| Compound | Space group | System | Functional | Calculated band gap [eV] | lab value |
|---|---|---|---|---|---|
| MgAlB4 | P6/mmm, No. 191 | SL with (m, n) = (1, 1) | HSE06 | 0.00 | MgAlB4 (phase not stated): band gap 0 eV (a metal, no gap) |
| LiSr4B3N6 | Im-3m, No. 229 | - | r²SCAN | 2.57 | - |